Computed values

HSE06 gives MnCoB2 in Pmc21 (remark: doubtful: it relaxed to a cell whose proportions differ from the given one's by over 8%) a density of states within about 0.2 eV of the Fermi energy of 0.219 states/eV per atom, a spin polarisation of the electronic states near the Fermi level of 14.52 % and a maximum local spin moment of 3.460 μ_B. OFR2 gives Ba2SrScO6 in Fm-3m (P = 2 GPa) a density of states within about 0.2 eV of the Fermi energy of 1.515 states/eV per atom. LDA gives Rh5Ag in Cmmm a density of states within about 0.2 eV of the Fermi energy of 1.753 states/eV per atom. BEEF-vdW gives Ba2RhPdSn4 in Amm2 a density of states within about 0.2 eV of the Fermi energy of 0.475 states/eV per atom.